Crystal & Symmetry & Functional & Direct absorption onset at α = 1 μm⁻¹ [eV] & Calculated absorption onset relative to the band gap [eV] & Direct absorption onset at α = 10 μm⁻¹ [eV] & Direct absorption coefficient at 589 nm [per μm] & Ideal PCE at 0.5 μm absorber thickness (direct transitions only) [%] \\
\hline
LiAt & No. 186 & r2SCAN shifted to the HSE06 gap + spin-orbit coupling & 3.23 & 0.02 & 4.44 & 0.00 & 2.5 \\
C26H30O19 & C2 & r2SCAN+rVV10 shifted to the HSE06 gap & 3.76 & 0.04 & 3.76 & 0.00 & 0.4 \\
C$_4$H$_{14}$F$_4$N$_2$Si & No. 14 & r2SCAN+rVV10 shifted to the HSE06 gap & 8.98 & 0.03 & 9.94 & 0.00 & 0.0 \\
Sr$_3$SeO$_6$ & No. 148 & r2SCAN shifted to the HSE06 gap & 5.22 & 0.46 & 5.93 & 0.00 & 0.0 \\
K3ReF8 & P63mc & r2SCAN shifted to the HSE06 gap & 3.72 & 0.00 & 7.14 & 0.00 & 0.2 \\
C$_4$H$_{12}$N$_4$O$_7$Zn & No. 2 & r2SCAN+rVV10 shifted to the HSE06 gap & 5.41 & 0.20 & 6.49 & 0.00 & 0.0 \\
SrCaMg2Cl8 & P2/m & r2SCAN+rVV10 shifted to the HSE06 gap & 6.22 & 0.12 & 7.42 & 0.00 & 0.0 \\
Rb$_2$Ga$_2$O(PO$_4$)$_2$ & No. 2 & r2SCAN shifted to the HSE06 gap & 6.42 & 0.47 & 7.45 & 0.00 & 0.0 \\
LiZr2(AsO4)3 & R-3c & r2SCAN shifted to the HSE06 gap & 6.46 & 0.59 & 6.86 & 0.00 & 0.0 \\
C$_{16}$H$_6$O$_8$Zn$_2$ & No. 15 & r2SCAN+rVV10 shifted to the HSE06 gap & 4.01 & 0.04 & 4.06 & 0.00 & 0.0 \\
YFeO$_3$ & No. 12 & r2SCAN+U shifted to the HSE06 gap & 3.37 & 0.21 & 4.35 & 0.00 & 1.6 \\
P$_4$N$_4$F$_8$ & No. 14 & r2SCAN+rVV10 shifted to the HSE06 gap & 7.93 & 0.82 & 9.11 & 0.00 & 0.0 \\
CHO & No. 2 & r2SCAN+rVV10 shifted to the HSE06 gap & 4.46 & 0.09 & 4.51 & 0.00 & 0.0 \\
LiZnCl$_3$ & No. 36 & r2SCAN+rVV10 shifted to the HSE06 gap & 5.95 & 0.07 & 6.60 & 0.00 & 0.0 \\
UO2(OH)2 & Pbca & r2SCAN+rVV10 shifted to the HSE06 gap & 4.79 & 0.06 & 5.32 & 0.00 & 0.0 \\
(HCl)(HI) & Cm & r2SCAN+rVV10 shifted to the HSE06 gap & 5.58 & 0.65 & 6.27 & 0.00 & 0.0 \\
KTlCdF4 & I4mm & r2SCAN shifted to the HSE06 gap & 5.16 & 0.00 & 5.18 & 0.00 & 0.0 \\
K2SiSe3 & C2/m & r2SCAN+rVV10 shifted to the HSE06 gap & 3.41 & 0.64 & 4.19 & 0.00 & 1.6 \\
Cs$_5$IF$_4$ & No. 12 & r2SCAN+rVV10 shifted to the HSE06 gap & 5.42 & 0.94 & 6.03 & 0.00 & 0.0 \\
Ag$_3$Rh(PO$_4$)$_2$ & No. 12 & r2SCAN shifted to the HSE06 gap & 3.45 & 0.49 & 4.01 & 0.00 & 1.1 \\
Bi2O3 & Fdd2 & r2SCAN shifted to the HSE06 gap + spin-orbit coupling & 2.85 & 0.29 & 3.12 & 0.00 & 5.8 \\
YAlWO$_6$ & No. 163 & r2SCAN shifted to the HSE06 gap & 4.81 & 0.20 & 5.02 & 0.00 & 0.0 \\
Sr3Ga3SbSi2O14 & P321 & r2SCAN shifted to the HSE06 gap & 5.80 & 0.29 & 6.33 & 0.00 & 0.0 \\
ScSnO$_2$F & No. 99 & r2SCAN shifted to the HSE06 gap & 3.61 & 0.61 & 4.33 & 0.00 & 0.7 \\